Simulation summary

* Sn7PbTe8 (R3m): r2SCAN+rVV10 flatness of the equilibrium crystal shape 1.01
* Zr6TaIn3C6Bi2 (P2/m): r2SCAN+rVV10 flatness of the equilibrium crystal shape 5.61, fractional area of the dominant set of symmetry-equivalent faces on the Wulff polyhedron 76 %, weighted surface energy of the Wulff shape 0.58 J m-2
* TaInF6 (R-3m): r2SCAN flatness of the equilibrium crystal shape 1.25, Wulff shape elongation 1
* TaLi11RbSb3S16 (P2_1): r2SCAN+rVV10 flatness of the equilibrium crystal shape 2.76, fractional area of the dominant set of symmetry-equivalent faces on the Wulff polyhedron 51 %, weighted surface energy of the Wulff shape 0.30 J m-2
* RuBiSr2O6 (C2/m): r2SCAN flatness of the equilibrium crystal shape 1.03, weighted surface energy of the Wulff shape 0.75 J m-2, E_form (5 nm NP) -1.940 eV/atom
* Cu12Ni4Tb7CsSi14Sb2 (P4/mmm): r2SCAN flatness of the equilibrium crystal shape 5.29, fractional area of the dominant set of symmetry-equivalent faces on the Wulff polyhedron 74 %, weighted surface energy of the Wulff shape 0.60 J m-2, equilibrium crystal shape (ECS) sphericity Ψ 0.60
* W3HfMgO12 (P2_13): r2SCAN (remark: with most of the surface rearranged) flatness of the equilibrium crystal shape 1, Wulff shape elongation 1, equilibrium crystal shape (ECS) sphericity Ψ 0.95
* Hf9ZrInGa3C6Sb (P3m1): r2SCAN flatness of the equilibrium crystal shape 5.63, fractional area of the dominant set of symmetry-equivalent faces on the Wulff polyhedron 75 %, weighted surface energy of the Wulff shape 0.66 J m-2, E_form (5 nm NP) -0.690 eV/atom, equilibrium crystal shape (ECS) sphericity Ψ 0.57
* Ga8Li19C48 (P-3m1): r2SCAN+rVV10 flatness of the equilibrium crystal shape 8.37, fractional area of the dominant set of symmetry-equivalent faces on the Wulff polyhedron 82 %, weighted surface energy of the Wulff shape 0.58 J m-2, equilibrium crystal shape (ECS) sphericity Ψ 0.48
* Al7Ir4Ru8Cs2Ge3Si2 (I4/mmm): r2SCAN+rVV10 flatness of the equilibrium crystal shape 15.46
* AlMg2LiTeSe3 (Pmn2_1): r2SCAN+rVV10 flatness of the equilibrium crystal shape 1.09, weighted surface energy of the Wulff shape 0.55 J m-2
* Cu2Si2O5 (C2): r2SCAN+U+rVV10 (remark: with most of the surface rearranged) flatness of the equilibrium crystal shape 1.16, fractional area of the dominant set of symmetry-equivalent faces on the Wulff polyhedron 42 %, weighted surface energy of the Wulff shape 0.51 J m-2, E_form (5 nm NP) -2.099 eV/atom
* Ti24N31 (C2/m): r2SCAN flatness of the equilibrium crystal shape 1.07, fractional area of the dominant set of symmetry-equivalent faces on the Wulff polyhedron 26 %, E_form (5 nm NP) -1.523 eV/atom
* CdAlSbSe (R3m): r2SCAN+rVV10 flatness of the equilibrium crystal shape 1, weighted surface energy of the Wulff shape 0.61 J m-2